orthorhombic LuFe4Si2 (No. 58), (211) slab
functional: r²SCAN
surface energy per unit area: 2.1 J m⁻²

monoclinic Ti2Ni3As4 (No. 6)
functional: r2SCAN+rVV10
remark: the magnetic order is undecided
net spin moment: 0.0 Bohr magnetons per atom

orthorhombic Co2FeGa (No. 63)
functional: revTPSS
ρ_calc: 9.03 g/cm3
density of states at the Fermi level: 0.21 per eV per atom

monoclinic LiGd4H3Cl8 (No. 6)
functional: r²SCAN
remark: the magnetic order is undecided
net spin moment: 0.0 Bohr magnetons per atom

tetragonal NaSrNbVO6 (No. 98), double counting: following, bands: pbesol, kelvin: 600
functional: PBEsol+DMFT at 600 K, paramagnetic
DMFT spectral gap in the paramagnetic state: 0.0 eV
mass renormalisation factor within DMFT: 1.98
coefficient of the T-linear electronic heat capacity per formula unit in DMFT: 13.8 mJ/(mol K²)
largest screened local moment along one axis from paramagnetic DMFT: 0.65 μ_B
largest instantaneous local magnetic moment along one axis from DMFT: 1.58 μ_B

monoclinic YCu2O4 (No. 15), transition: Néel
functional: HSE06 fit to orders
remark: from a doubtful fit
mean-field Néel temperature T_N from HSE06 energy mapping: 15 K
Curie-Weiss temperature from HSE06 energy mapping: 2 K
magnon band width W_mag (HSE06 fit to spin configurations): 12 meV
spin-wave speed c from a spin model fitted to HSE06 energies of magnetic orderings: 3.1 km s⁻¹

monoclinic Ag3BiCl7 (No. 8), (001) slab
functional: r2SCAN+rVV10
remark: may be polar
surface energy per unit area: 0.2 J m⁻²

Mn2Pt2Al (I4/mmm)
functional: r²SCAN
heat of formation: -0.7 eV/atom